Ru2Al3 (I4/mmm, tetragonal), free-standing 0.65 nm thick (110) film, number of atomic layers N = 3 | RPBE on rescaled r2SCAN geometries (remark: this method missed its lab check on elements' work functions) | work function 4.40 eV
Mo (Im-3m), free-standing 1.95 nm diameter [100] nanowire, 60 atoms per repeat | PBEsol on rescaled r2SCAN geometries (remark: this method missed its lab check on elements' work functions) | work function 4.24 eV
initially bare TiN(100), after adsorbing 11.2 S per nm², 0.71 nm² cell | rev-vdW-DF2//r2SCAN+rVV10 (remark: a rebuilt layer, which a real surface needn't reach) | work function 6.20 eV | change in work function from the unmodified surface 3.01 eV
Ta2N (P-3m1, trigonal), free-standing 1.15 nm diameter [2-1-10] nanowire, 24-atom Ta16N8 repeat unit | PBEsol on rescaled r2SCAN geometries (remark: this method missed its lab check on elements' work functions) | work function 4.30 eV
an adlayer of N(CH3)2 on Al/Cu-terminated θ-CuAl2(101), 1.41 nm² cell | rev-vdW-DF2 | work function (0.7 per nm²) 4.26 eV | mean Bader charge per adsorbate (0.7 per nm²) -0.71 e | work function (1.4 per nm²) 3.97 eV | mean Bader charge per adsorbate (1.4 per nm²) -0.72 e | work function (2.1 per nm²) 3.73 eV | mean Bader charge per adsorbate (2.1 per nm²) -0.73 e
AuAl2 (Fm-3m, cubic), free-standing 1.1 nm thick (100) film, atomic layers: 7, termination: Al on both faces | PBEsol on rescaled r2SCAN geometries (remark: this method missed its lab check on elements' work functions) | work function 4.39 eV
Al3Hf (I4/mmm, tetragonal), free-standing 1.99 nm thick (001) film, D0₂₂ phase, N = 9 layers, double-sided Al termination | PBEsol on rescaled r2SCAN geometries (remark: this method missed its lab check on elements' work functions) | work function 4.31 eV
initially bare Rh(100), after adsorbing 7.0 H per nm², 1.15 nm² cell | RPBE//r2SCAN+rVV10 (remark: r2SCAN+rVV10 missed its lab check on level shifts) | work function 5.21 eV | change in work function from the unmodified surface 0.29 eV
adlayer of HfCp on Hf/N-terminated HfN(100), simulation cell of 1.54 nm² in the surface plane | rev-vdW-DF2 | work function (4.5 per nm²) 2.96 eV | mean Bader charge per adsorbate (4.5 per nm²) 0.07 e | work function (5.2 per nm²) 3.10 eV | mean Bader charge per adsorbate (5.2 per nm²) 0.03 e
CoSi (P213), free-standing 1.1 nm thick (100) film, 20 atomic layers, both faces Co/Si-terminated and cut 0.87 Å above the next Co/Si layer, with 5.2 N atoms/nm² adsorbed in an ordered layer on the top face | PBEsol on rescaled r2SCAN geometries (remark: this method missed its lab check on elements' work functions) | work function (mean of the top and bottom faces) 5.18 eV
PdSi (Pnma, orthorhombic), free-standing 0.56 nm thick (100) film, atomic layers: 8, termination: Si on Pd (both surfaces), as-cut outer layer spacing: 0.97 Å | r2SCAN meta-GGA (remark: this method missed its lab check on elements' work functions) | work function 5.01 eV
an adlayer of CH3 on Al/Ru-terminated RuAl(110), 1.01 nm² cell | rev-vdW-DF2 | work function (1.0 per nm²) 4.64 eV | mean Bader charge per adsorbate (1.0 per nm²) -0.50 e | work function (3.9 per nm²) 3.92 eV | mean Bader charge per adsorbate (3.9 per nm²) -0.52 e | work function (5.9 per nm²) 3.91 eV | mean Bader charge per adsorbate (5.9 per nm²) -0.38 e
adsorbed hydrogen atoms on the Al/Cu-terminated η2-CuAl(001) surface, indexed with b < c < a, simulation cell of 1.23 nm² in the surface plane | rev-vdW-DF2 (remark: the surface itself rearranges) | work function (12.2 per nm²) 5.40 eV | mean Bader charge per adsorbate (12.2 per nm²) -0.62 e | work function (14.6 per nm²) 5.52 eV | mean Bader charge per adsorbate (14.6 per nm²) -0.63 e | work function (16.2 per nm²) 5.24 eV | mean Bader charge per adsorbate (16.2 per nm²) -0.62 e
adlayer of dmap on Al-terminated NiAl(100), 1.49 nm² cell, dmap: 1-dimethylamino-2-propoxide | rev-vdW-DF2 | work function (0.7 per nm²) 3.23 eV | mean Bader charge per adsorbate (0.7 per nm²) -1.09 e | work function (1.3 per nm²) 2.50 eV | mean Bader charge per adsorbate (1.3 per nm²) -1.14 e | work function (2.0 per nm²) 2.20 eV | mean Bader charge per adsorbate (2.0 per nm²) -1.09 e
initially bare Ir(100), after adsorbing 3.4 Cl per nm², 1.18 nm² cell | rev-vdW-DF2//r2SCAN+rVV10 (remark: r2SCAN+rVV10 missed its lab check on level shifts) | work function 5.56 eV | change in work function from the unmodified surface -0.25 eV
initially bare ZrN(100), after adsorbing 7.2 Br per nm², 0.84 nm² cell | r2SCAN+rVV10 | work function 5.47 eV | change in work function from the unmodified surface 3.19 eV
TiSi2 (Cmcm), free-standing 2.25 nm thick (010) film, 16 atomic layers, both faces Si-terminated and cut 1.99 Å above the next Ti layer | r2SCAN meta-GGA (remark: this method missed its lab check on elements' work functions) | work function 5.23 eV
Ru (P63/mmc, hexagonal), free-standing 1.17 nm thick (10-10) film, 10-layer slab, Ru-terminated on both sides with an as-cut outer interlayer spacing of 0.78 Å, ordered H adlayer on the top surface at 8.7 atoms/nm² | r2SCAN meta-GGA (remark: this method missed its lab check on elements' work functions; magnetic here, unlike the bulk, perhaps spuriously) | work function (mean of the top and bottom faces) 4.98 eV
Cu3Al (Pmmn, orthorhombic), free-standing 0.63 nm diameter [100] nanowire, 11-atom periodic unit of composition Al3Cu8, a shorter than b | r2SCAN meta-GGA (remark: this method missed its lab check on elements' work functions) | work function 3.99 eV
initially bare CoSi2(111), ending in a Si-Co-Si trilayer, after adsorbing 3.6 S per nm², 1.10 nm² cell | rev-vdW-DF2//r2SCAN+rVV10 (remark: a rebuilt layer, which a real surface needn't reach) | work function 5.32 eV | change in work function from the unmodified surface 0.02 eV
NiSi (Pnma, orthorhombic), free-standing 1.11 nm thick (001) film, atomic layers: 16, termination: Si on Ni (both surfaces), as-cut outer layer spacing: 0.59 Å, adsorbate: N (ordered, top surface), coverage: 5.9 atoms/nm² | RPBE on rescaled r2SCAN geometries (remark: this method missed its lab check on elements' work functions) | work function (mean of the top and bottom faces) 4.60 eV
PtAl2 (Fm-3m, cubic), free-standing 0.47 nm diameter [100] nanowire, 6-atom Al4Pt2 repeat unit | r2SCAN meta-GGA (remark: this method missed its lab check on elements' work functions) | work function 4.37 eV
NbP (I41md, tetragonal), free-standing 1.71 nm diameter [100] nanowire, 48-atom Nb24P24 repeat unit | r2SCAN meta-GGA (remark: this method missed its lab check on elements' work functions; magnetic here, unlike the bulk, perhaps spuriously) | work function 4.19 eV
IrAl (Pm-3m, cubic), free-standing 5.08 nm thick (110) film, number of atomic layers N = 24 | RPBE on rescaled r2SCAN geometries (remark: this method missed its lab check on elements' work functions) | work function 4.91 eV